[SevenNet-0 (machine-learned potential)] (11-20)-oriented RuTlF6 surface (R-3m, #166), 11.5 Å thick layer: surface energy = 0.08 J/m²